* Ag3AuS2 [C2/c], neutral Au-on-Ag antisite (6-fold site), 24-atom cell, from the pure elements: PBEsol formation energy 0.23 eV
* VTi2Si2Ge [#65], neutral vanadium-on-Ge antisite defect, 36-atom cell, chemical potentials of the pure elements: r²SCAN+D3(BJ)-ATM+SOC (remark: doubtful: it includes the strain energy of another functional's geometry) formation energy 0.59 eV
* calcium manganese tin selenide Ca2MnSnSe4 [#10], neutral vacancy on the Ca sublattice (site 2 of 2), 32-atom cell, chemical potentials of the pure elements: PET-OMat-S (machine-learned potential) formation energy 3.62 eV
* MoGa3 intermetallic [#136], neutral H interstitial, gallium-rich, 32 atoms/cell: OFR2 (remark: doubtful: it includes the strain energy of another functional's geometry) formation energy 0.12 eV
* Sc2IrCo [Fm-3m], neutral Co vacancy, 32-atom cell, from the pure elements: HSE06 (remark: doubtful: it includes the strain energy of another functional's geometry) formation energy 1.40 eV
* Zr5N5O2 [C2/m], neutral Zr vacancy (next to 4 N and 2 O), 36-atom cell, from the pure elements: BLYP (remark: doubtful: it includes the strain energy of another functional's geometry) formation energy 6.23 eV
* I (elemental iodine) [#5], neutral I vacancy (site 3 of 4), 24-atom cell, chemical potentials of the pure elements: MACE-MPA-0+D3(BJ) (machine-learned potential) formation energy 0.34 eV
* HfZrV4 intermetallic [#216], neutral vanadium-on-Zr antisite defect, 24-atom cell, chemical potentials of the pure elements: rVV10 (remark: doubtful: it includes the strain energy of another functional's geometry) formation energy 0.25 eV
* yttrium copper arsenide YCuAs2 [#12], neutral Cu self-interstitial, 32-atom cell, chemical potentials of the pure elements: HSE06 (remark: doubtful: it includes the strain energy of another functional's geometry) formation energy 0.20 eV
* zirconium sulfide Zr5S8 [#166], neutral vacancy on the S sublattice (4-fold site), zirconium-rich, 26 atoms/cell: PBEsol formation energy 1.04 eV
* NbCl2I2 [Immm], neutral I-on-Cl antisite, 40-atom cell, from the pure elements: HSE06+D3(BJ) (remark: doubtful: it includes the strain energy of another functional's geometry) formation energy 0.84 eV
* Ba3Sc2Bi4 intermetallic [#12], neutral vacancy on the Bi sublattice (6-fold site), 27-atom cell, chemical potentials of the pure elements: WC (remark: doubtful: it includes the strain energy of another functional's geometry) formation energy 2.09 eV